Computed values

RPBE//r²SCAN+rVV10 gives the reaction Al* + 3 F* + 2 SiI4(g) → AlFI2(g) + 2 SiFI3(g) at the added Al atom (originally bonded to 5 F) on α-AlF3(01-12) with one added AlF3 unit (1.92 nm² cell) (remark: r2SCAN+rVV10 missed its lab check on which materials etch) an overall reaction energy per removed atom of 1.40 eV.

HSE06-D3(BJ)//r²SCAN+rVV10 gives the reaction Al* + 3 HCl(g) + pyridine(g) → Al vacancy holding 3 H + AlCl3(py)(g) (py = pyridine) at a top Al atom (originally bonded to 3 O) on clean α-Al$_{2}$O$_{3}$(0001) (1.37 nm² cell) (remark: not checked against measurements) an overall reaction energy per removed atom of -3.03 eV.